Computed values

compound & space group & functional & remark & energy of mixing from Ba2MgMoO6 and Ca2MgMoO6 in the Fm-3m structure [meV/atom] \\
\hline
BaCaMgMoO6 & #216 & PBEsol & doubtful: the cell and its end members may not have kept one structure & 14.94 \\